Simulation summary

crystal, symmetry, system, method, remark, result
amorphous In2O3, -, "In atom (with a share of the trapped electrons; neighbours O at 2.12, 2.12, 2.14 and 2.20 Å; nearest metal In at 3.04 Å; 2.75 Å from the defect) at interstitial H (charge -1; as a hydroxyl; nearest metals In at 2.6 Å, In at 2.7 Å, In at 2.8 Å, In at 2.9 Å and In at 2.9 Å)", r²SCAN ΔSCF, "not checked against measurements; a learned potential made the glass; it may ionize in a larger cell; metals trap two of the electrons, and in HSE06 such forms are almost never as stable as charge +1; includes a lasting rearrangement of the glass; without the cell's charged background, about 0.2 eV higher per unit of positive charge", core-electron binding energy shift ΔCEBE of In 3d from the In mean in the defect-free film -0.37 eV
gaseous TaMe, -, name: methyltantalum, ωB97X-D3(BJ), -, Ta partial atomic charge (Hirshfeld) 0.15 e; total Hirshfeld charge of the methyl group -0.15 e; integrated spin density on the Ta atom (Hirshfeld partitioning) 1.95; sum of Hirshfeld atomic spin populations over the methyl ligand 0.05
single Bi atom on free-standing graphene with a divacancy co-doped by N and O alternating over its 4 rim sites, -, -, HSE06+rVV10 on r²SCAN+rVV10 geometries, "not checked against measurements; the highest hop lies on one face, not in the crossing", cross-layer diffusion barrier starting at the landing site 1.80 eV
amorphous InGaZnO4 of low density (5.24 g/cm³), -, "24 Zn atoms, defect-free, quenched sample 6", LAK on r²SCAN geometries, such values missed their lab check; a learned potential made the glass, "mean absolute ⁶⁷Zn quadrupolar coupling constant C_Q over all sites 28.0 MHz; mean abs(C_Q) of ⁶⁷Zn (3 sites, Zn–O CN = 3) 50.1 MHz; mean abs(C_Q) of ⁶⁷Zn (18 sites, Zn–O CN = 4) 25.8 MHz; mean abs(C_Q) of ⁶⁷Zn (3 sites, Zn–O CN = 5) 19.1 MHz"
gas-phase reaction ZnCl(SH) → ZnCl + SH, -, -, PBE0-D3(BJ), -, "Zn-S internuclear distance to the outgoing ligand in the undissociated reactant 2.135 Å; Σ(Wiberg-Mayer bond orders) to the leaving ligand 0.63; relaxed force constant of the cleaved bond, before cleavage 228 N/m; Bader charge of the leaving ligand in the reactant -0.41 e; De (frozen fragment geometries) 351 kJ/mol"
clean Si₀.₇₅Ge₀.₂₅(001)-(2×1) strained to Si (−1.0%), -, "reaction SiH2Cl2(g) → SiHCl2* + H* (dissociative adsorption; SiHCl2 goes to the Ge atom and H to the Si atom) at the two atoms of one dimer (bare Si and bare Ge), 2.36 nm² cell", transition-state theory on rev-vdW-DF2//r²SCAN+rVV10, r2SCAN+rVV10 missed its lab check on barriers; one random arrangement of the alloy, "log10[k(800 °C)/s⁻¹], starting from the adsorbed state 9.8; log10[k(1000 °C)/s⁻¹], starting from the adsorbed state 10.1"
the aqueous cleavage of the Si-O bond of SiF3-OSiH3 (a cluster model of SiO2) by OH⁻ with N(CH3)4⁺, -, "3 further explicit waters, etchant at 1 mol/L, its parts already together, associative path", PBE0-D3(BJ)/SMD//B3LYP-D4, "this method missed its lab check; no saddle was found, so a constrained structure stands in for it; in ωB97M-V/SMD it lies below a neighboring minimum, so is no barrier from that side", ΔG at 25 °C from the separated reactants to the first transition state (Si–O bond formation with hydrogen transfer) 28.0 kJ/mol
InP, -, "arsenic dopant on an indium site, charge +2, no free-carrier scattering", PBEsol (partly with r²SCAN force constants) + T-matrix and Boltzmann transport, the same calculation in r2SCAN missed its lab check on dopants that give free carriers; the defect's scattering is probably a little low, "κ_lat(300 K) at a defect concentration of 1×10¹⁷ cm⁻³ 51.0 W/(m K); lattice component of the thermal conductivity at 300 K with 1 × 10¹⁸ defects per cm³ 50.3 W/(m K); phonon contribution to the thermal conductivity at 300 K with 1 × 10¹⁹ defects per cm³ 44.5 W/(m K); κph (T = 300 K, N_def = 1 × 10²⁰ cm⁻³) 27.6 W/(m K); phononic thermal conductivity at 300 K with 1 × 10²¹ defects per cubic centimetre 13.6 W/(m K)"
orthorhombic Lu₂Ni₂In, Cmmm, "r2SCAN structure, axes c < a < b", r²SCAN with spin–orbit coupling + Boltzmann transport with a constant mean free path, the same calculation in r2SCAN missed its lab check; a component's sign depends on the scattering that is assumed; so anisotropic that a polycrystal's value can lie far from the mean, "ordinary Hall coefficient R0 at 295 K in a weak field parallel to a (negative for electron-like carriers) -4.01 ×10⁻¹⁰ m³/C; normal Hall coefficient at 295 K (low field along b, negative for n-type conduction) 0.392 ×10⁻¹⁰ m³/C; low-field ordinary Hall coeff. (295 K, B ∥ c, n-type negative) 0.112 ×10⁻¹⁰ m³/C; ordinary RH at 295 K (low-field limit, directional average, negative if electron-like) -1.17 ×10⁻¹⁰ m³/C"
bare TiN(100) slab, -, "reaction Ru(EtCp)(dmpd) → Ru(dmpd)* + EtCp* (Ru(EtCp)(dmpd) = (2,4-dimethylpentadienyl)(ethylcyclopentadienyl)ruthenium), 1.16 nm² cell, gas at 10 Pa", transition-state theory on optB88-vdW//r²SCAN+rVV10, r2SCAN+rVV10 missed its lab check on sticking probabilities; a higher saddle may lie on the way; a lower path may exist; crowded by its periodic images; with estimated vibrations, log10 of the forward rate constant from the adsorbed state (s⁻¹) at 250 °C 0.6
the reaction MoH2(EtCp)2(g) + 9 CH3OH(g) → Mo(s) + 9 CO(g) + 14 CH4(g), -, -, CCSD(T) with measured sublimation enthalpies, -, ΔrH(298 K) -4.12 eV
electron-induced dipolar dissociation of gaseous GeF₂Br into Br⁻ and GeF₂⁺, -, -, CCSD(T)//ωB97X-D3(BJ), not checked against measurements, thermochemical reaction threshold ΔE(0 K) 9.34 eV